Simulation summary

GGA-PBEsol predicts that tetragonal V3Nb2Al [P4/mmm] has a bulk modulus K of 170 GPa.

TASK predicts that cubic Pb2ScBiO6 [Fm-3m] (keeping the Pb2ScNbO6 lattice) has a calculated lowest direct bandgap of 3.591 eV.

PET-OMat-S (machine-learned potential) predicts that monoclinic Ni3Ag2PtCu9 [Cm] has a G_VRH of 53.12 GPa, an isotropic Young's modulus in the Voigt–Reuss–Hill (VRH) scheme of 142.3 GPa, a VRH Poisson's ratio of 0.340, a longitudinal sound speed in the polycrystalline material of 4.672 km s⁻¹, a polycrystalline shear wave velocity of 2.301 km s⁻¹ and a Debye temperature from elastic constants of 328.9 K.

GGA-PBEsol gives trigonal CaGe2S3 [P-3m1] a formation energy from the elements of -0.88 eV/atom.